KRb2TeH (P4/mmm), Bi at the Te position, 1 in 8
functional: PBEsol
net spin magnetisation per cell: 1 μ_B
largest on-site spin moment: 0.639 μ_B

hexagonal La2O3 (P-3m1), Ti substituting for La, 1 in 18
functional: r2SCAN+rVV10
net spin magnetisation per cell: 1 μ_B

thortveitite-type scandium pyrogermanate (C2/m), vanadium incorporated on the Ge sublattice, 12.5% V doping
functional: r2SCAN
net spin magnetisation per cell: 1 μ_B
largest on-site spin moment: 0.778 μ_B

β-yttrium disilicate, Li$_{\mathrm{Si}}$ center, 1 in every 6 substituted
functional: r2SCAN
net spin magnetisation per cell: 3 μ_B
largest on-site spin moment: 0.757 μ_B

Sc3Co2Pd (P4/mmm), Zn substituting for Co, 1 in 8
functional: PBEsol
remark: doubtful
net spin magnetisation per cell: 2.248 μ_B

β-magnesium molybdate (C2/m), Ag$_{\mathrm{Mo}}$ center (site 1 of 2), 1 in every 4 substituted
functional: r2SCAN
net spin magnetisation per cell: 3 μ_B
largest on-site spin moment: 0.802 μ_B

pyrochlore neodymium stannate, V$_{\mathrm{O}}^{×}$ center (next to 4 Nd), 44-site supercell
functional: PBEsol
net spin magnetisation per cell: 26 μ_B
largest on-site spin moment: 3.018 μ_B

zinc-blende aluminum antimonide, Nb$_{\mathrm{Al}}$ center, 1 in every 16 substituted
functional: r2SCAN
net spin magnetisation per cell: 2 μ_B
largest on-site spin moment: 1.492 μ_B

Zn$_{3}$MgS$_{4}$ (I$\bar{4}$2m), Sb$_{\mathrm{S}}$ center, 1 in every 16 substituted
functional: mBJ
remark: doubtful
net spin magnetisation per cell: 1 μ_B
largest on-site spin moment: 0.304 μ_B

monoclinic wolframite scandium niobate, In$_{\mathrm{Nb}}$ center, 1 in every 4 substituted
functional: PBEsol
net spin magnetisation per cell: 2 μ_B
largest on-site spin moment: 0.298 μ_B

monoclinic iron(III) niobate (P2/c), Nb$_{\mathrm{i}}^{×}$ center, 24-site supercell
functional: r2SCAN
remark: doubtful: a label or description may not fit the structure that was computed
net spin magnetisation per cell: 15 μ_B

Li3NbO4 (I-43m), Sc substituting for Nb, 1 in 4
functional: LAK
net spin magnetisation per cell: 2 μ_B
largest on-site spin moment: 0.507 μ_B

W$_{2}$GaCuO$_{8}$ (C2/c), F$_{\mathrm{O}}$ center (next to 1 Cu and 2 W), 1 in every 32 substituted
functional: PBEsol
remark: doubtful: the moment doesn't fit the electron count, so bands are partly filled on this k-mesh
net spin magnetisation per cell: 0.633 μ_B
largest on-site spin moment: 0.089 μ_B

AlGaInAs$_{3}$ (P3m1), V$_{\mathrm{As}}^{×}$ center (next to 3 Al and 1 In), 24-site supercell
functional: r2SCAN
remark: doubtful: the moment doesn't fit the electron count, so bands are partly filled on this k-mesh
net spin magnetisation per cell: 0.789 μ_B
largest on-site spin moment: 0.049 μ_B

GaInBa$_{2}$O$_{5}$ (Ima2), Zn$_{\mathrm{Ga}}$ center, 1 in every 4 substituted
functional: vdW-DF2
remark: doubtful: the moment doesn't fit the electron count, so bands are partly filled on this k-mesh
net spin magnetisation per cell: 0.776 μ_B
largest on-site spin moment: 0.115 μ_B

ZrV2O7 (Pa-3), Fe substituting for Zr, 1 in 4
functional: SCAN+rVV10
net spin magnetisation per cell: 2.001 μ_B
largest on-site spin moment: 1.551 μ_B

Zn$_{2}$MgSe$_{2}$Te (P3m1), Bi$_{\mathrm{Se}}$ center (site 4 of 4), 1 in every 12 substituted
functional: r2SCAN+D3(BJ)-ATM
remark: doubtful: the moment doesn't fit the electron count, so bands are partly filled on this k-mesh
net spin magnetisation per cell: 0.741 μ_B
largest on-site spin moment: 0.170 μ_B

layered hexagonal MoMgN$_{2}$, Cu$_{\mathrm{Mo}}$ center, 1 in every 8 substituted
functional: SOGGA11
remark: doubtful: the moment doesn't fit the electron count, so bands are partly filled on this k-mesh
net spin magnetisation per cell: 1.374 μ_B
largest on-site spin moment: 0.300 μ_B

RuRh2Co (P4/mmm), neutral Rh-on-Ru antisite, 32-atom cell
functional: PBEsol
remark: doubtful
net spin magnetisation per cell: 15 μ_B

Pt$_{2}$Hf$_{2}$S$_{3}$Se$_{5}$, As$_{\mathrm{S}}$ center (site 1 of 3) in a sheet, 1 in every 9 substituted
functional: r2SCAN+D3(BJ)-ATM
net spin magnetisation per cell: 1 μ_B
largest on-site spin moment: 0.380 μ_B

NaBa3SbO6 (R-3c), neutral Sb vacancy, 44-atom cell
functional: mTASK
net spin magnetisation per cell: 5 μ_B
largest on-site spin moment: 0.697 μ_B

trirutile magnesium tantalate, As$_{\mathrm{O}}$ center (site 2 of 2), 1 in every 24 substituted
functional: r2SCAN
net spin magnetisation per cell: 1 μ_B
largest on-site spin moment: 0.420 μ_B

Sn$_{2}$Pd$_{9}$V (P4/mmm), In$_{\mathrm{Sn}}$ center, 1 in every 4 substituted
functional: PBEsol
remark: doubtful
net spin magnetisation per cell: 1.162 μ_B

β-gallium(II) sulfide (P6$_{3}$/mmc), Cr$_{\mathrm{Ga}}$ center, 1 in every 16 substituted
functional: MS-B86bl
net spin magnetisation per cell: 2.996 μ_B
largest on-site spin moment: 3.051 μ_B

NbAlSc$_{2}$O$_{7}$ (Cm), Nb$_{\mathrm{Sc}}^{×}$ center, 33-site supercell
functional: r2SCAN
net spin magnetisation per cell: 2 μ_B
largest on-site spin moment: 1.009 μ_B

GdH2O2Cl (P21/m), La substituting for Gd, 1 in 4
functional: PBEsol
net spin magnetisation per cell: 21 μ_B
largest on-site spin moment: 6.889 μ_B

AlAuTi (F$\bar{4}$3m), Hg$_{\mathrm{Al}}$ center, 1 in every 8 substituted
functional: BLYP
remark: doubtful: the moment doesn't fit the electron count, so bands are partly filled on this k-mesh
net spin magnetisation per cell: 0.735 μ_B
largest on-site spin moment: 0.183 μ_B

M-type GdTaO4 (C2/c), Na substituting for Ta, 1 in 4
functional: r2SCAN
remark: doubtful: the cell isn't fully relaxed
net spin magnetisation per cell: 24 μ_B
largest on-site spin moment: 6.921 μ_B

tristrontium silicate (P4/ncc), H$_{\mathrm{O}}$ center (5-fold site), 1 in every 20 substituted
functional: SCAN+rVV10
net spin magnetisation per cell: 1 μ_B
largest on-site spin moment: 0.064 μ_B

V$_{2}$Ni$_{2}$SrO$_{8}$ (R$\bar{3}$), F$_{\mathrm{O}}$ center (4-fold site), 1 in every 32 substituted
functional: r2SCAN+rVV10
net spin magnetisation per cell: 1 μ_B
largest on-site spin moment: 1.618 μ_B

Ba3MnGe2O8 (P-3m1), neutral O vacancy (2-fold site), 28-atom cell
functional: PBEsol
net spin magnetisation per cell: 10 μ_B
largest on-site spin moment: 4.057 μ_B

CmO2 (Fm-3m), Y substituting for Cm, 1 in 8
functional: r2SCAN
net spin magnetisation per cell: 41 μ_B
largest on-site spin moment: 5.865 μ_B